| Compound | Space group | Method | Static dielectric constant | lab value |
|---|---|---|---|---|
| SiO₂ | P6₁, hexagonal | DFT-r2SCAN | 4 | SiO2 (amorphous, silica glass): static permittivity 3.8 (298 K) |
| LiErSe₂ | R-3m, rhombohedral | DFT-r2SCAN | 19 | - |
| Ca2Ru2O7 | P21 | r2SCAN, with HSE06's ε∞ | 28 | - |
| Mg₄Si₃As₆Te | R3, rhombohedral | r2SCANh | 10 | - |
| LiAgTiO₃ | C2/m, monoclinic | DFT-HSE06 | 26 | - |
| Si₂C₅ | Pna2₁, orthorhombic | DFT-r2SCAN | 21 | - |
| CdGaPS | R3m | r2SCANh | 10 | - |
| Zn₂Ti₃O₈ | P-1, triclinic | PBE0 | 30 | - |